NbAl$_{3}$ (niobium trialuminide) (I4/mmm), ruthenium at the aluminum position, the lowest of the inequivalent sites, rich limits set by the pure elements or spontaneous vacancies, ignoring other compounds by PBEsol on r2SCAN geometries (remark: not checked against measurements) => solution energy of Ru under Nb-rich conditions, relative to bulk Ru 0.65 eV, solution energy of Ru under Al-rich conditions, relative to bulk Ru 1.22 eV
Mo3Si (Pm-3n), Ti on Mo's site by PBEsol on r2SCAN geometries (remark: not checked against measurements) => defect formation energy of dissolved Ti, chemical potentials fixed by bulk Ti and bulk Mo -0.91 eV
Ni$_{2}$Si (dinickel silicide) (Pnma), rhodium interstitial by RPBE on r2SCAN geometries (remark: not checked against measurements; it pushes an atom of Ni off its site) => dissolution energy of Rh, referenced to bulk Rh 2.29 eV
TaN (P-62m), Bi on Ta's site, the lowest of the inequivalent sites, rich limits set by the pure elements or spontaneous vacancies, ignoring other compounds by optB86b-vdW on r2SCAN geometries (remark: not checked against measurements; may not be converged with the cell's size) => solution energy of Bi under Ta-rich conditions, relative to bulk Bi 5.08 eV, solution energy of Bi under N-rich conditions, relative to bulk Bi 2.40 eV
an extra Ir atom in amorphous Y2Si2O7, charge 0, mean over cells' lowest sites by r2SCAN (remark: not checked against measurements; a learned potential made the glass; the glass settled further in some cells) => E$_{sol}$ (ref. bulk Ir) 3.95 eV, solution energy relative to a free Ir atom -3.15 eV
TiSi (titanium monosilicide) (Pnma), iron at the titanium position by PBEsol on r2SCAN geometries (remark: not checked against measurements) => defect formation energy of dissolved Fe, chemical potentials fixed by bulk Fe and bulk Ti 2.21 eV
ZrSi$_{2}$ (zirconium disilicide) (Cmcm), scandium at the silicon position, the lowest of the inequivalent sites by r2SCAN (remark: not checked against measurements) => defect formation energy of dissolved Sc, chemical potentials fixed by bulk Sc and bulk Si 0.70 eV
Ta$_{4}$N$_{3}$ (I4/mmm), C bound to the N vacancy, the lowest of the inequivalent N sites, C next to 6 Ta, including the vacancy's formation, C taken from diamond, removed N referred to the pure element by PBEsol on rescaled r2SCAN geometries (remark: not checked against measurements) => E$_{sol}$ (no ZPE) 0.92 eV
RuSi (ruthenium monosilicide) (Pm$\bar{3}$m), rhodium at the ruthenium position by optB86b-vdW on r2SCAN geometries (remark: not checked against measurements) => defect formation energy of dissolved Rh, chemical potentials fixed by bulk Rh and bulk Ru 0.20 eV
ZrN (zirconium nitride) (Fm$\bar{3}$m), helium interstitial, most stable site, He next to 4 N and 4 Zr, He taken from He gas by RPBE on rescaled r2SCAN geometries (remark: not checked against measurements) => E$_{sol}$ (no ZPE) 4.18 eV, impurity solution energy after r2SCAN zero-point correction 4.31 eV
Mo$_{3}$Al (Pm$\bar{3}$n), scandium at the molybdenum position by optB86b-vdW on r2SCAN geometries (remark: not checked against measurements) => defect formation energy of dissolved Sc, chemical potentials fixed by bulk Sc and bulk Mo 0.41 eV
Mo2C (Pbcn), Pt on C's site, rich limits set by the pure elements or spontaneous vacancies, ignoring other compounds by r2SCAN (remark: not checked against measurements) => solution energy of Pt under Mo-rich conditions, relative to bulk Pt 4.55 eV, solution energy of Pt under C-rich conditions, relative to bulk Pt 5.05 eV
Ni$_{2}$Al$_{3}$ (P$\bar{3}$m1), calcium at the nickel position, rich limits set by the pure elements or spontaneous vacancies, ignoring other compounds by RPBE on r2SCAN geometries (remark: not checked against measurements) => solution energy of Ca under Ni-rich conditions, relative to bulk Ca 4.46 eV, solution energy of Ca under Al-rich conditions, relative to bulk Ca 2.97 eV
NbSi2 (P6222), Hf on Nb's site by PBEsol on r2SCAN geometries (remark: not checked against measurements) => defect formation energy of dissolved Hf, chemical potentials fixed by bulk Hf and bulk Nb 0.17 eV
Ru$_{2}$Al$_{3}$ (I4/mmm), cobalt at the aluminum position, the lowest of the inequivalent sites, rich limits set by the pure elements or spontaneous vacancies, ignoring other compounds by RPBE on r2SCAN geometries (remark: not checked against measurements) => solution energy of Co under Ru-rich conditions, relative to bulk Co 0.68 eV, solution energy of Co under Al-rich conditions, relative to bulk Co 1.80 eV